Calculated properties

hydroxylated α-cristobalite SiO$_{2}$(101) with 4.9 single silanols per nm², reaction O-V(NMe2)3* → O-VH(NMe2)2* + MeN=CH2 (β-hydride elimination; following O-H* + V(NMe2)4 → O-V(NMe2)3* + HNMe2; the grafted V is bonded to one O of the surface), periodic surface cell, 1.63 nm² / transition-state theory on r2SCAN+rVV10 (remark: not checked against measurements; the products lie above the transition state; the reference surface isn't in its lowest form) / decadic logarithm of the kinetic constant in 1/s from the starting configuration of the reaction path at 100 °C -16.0 / decadic logarithm of the kinetic constant in 1/s from the starting configuration of the reaction path at 200 °C -10.0 / decadic logarithm of the kinetic constant in 1/s from the starting configuration of the reaction path at 300 °C -6.0 / decadic logarithm of the kinetic constant in 1/s from the starting configuration of the reaction path at 400 °C -3.2